Calculated properties

HfO6Pb2Zr [Imm2] was studied in DFT (PBEsol) (remark: doubtful: the cell and its end members may not have kept one structure), where its alloy formation enthalpy from the Amm2 parent compounds PbZrO3 and PbHfO3 equals 0.210 meV per atom.